TiSTe (space group P2/m) by HSE06+D3(BJ) => calculated energy gap 0.00 eV
TaNb4TiC6 (space group P1), neutral C vacancy (V(C)) (next to 4 Nb and 2 Ti), 36-atom cell by r2SCAN => mean outward NN displacement Δr around the defect 0.132 Å, maximum displacement of a host atom from its unrelaxed position 0.150 Å
Zn2Pd5Si (space group Pbam), (100) slab, 13.4 Å film by PBEsol => specific surface energy 1.60 J/m2
Mo2FeCsO8 (space group P-3) by TASK (remark: not the ground state) => largest local magnetic moment (spin contribution) 4.280 μ_B
RuAg (space group R-3m) by vdW-DF3-opt1 => DOS within ~0.2 eV of E_F 1.355 states/eV per atom, average electron speed at the Fermi level 3.607 10⁵ m/s
BiTlNa2I6 (space group R3), neutral I vacancy (V(I)) (site 2 of 2), 30-atom cell, from the pure elements by r2SCAN => E_form 1.98 eV
SnLa4AsS2 (space group P2/m) by r²SCAN+SOC => DOS within ~0.4 eV of E_F 0.330 states/eV per atom
NbZr4C4 (space group I4/m) by r²SCAN+SOC (remark: doubtful: it includes the strain energy of another functional's geometry) => ΔH_f -0.91 eV per atom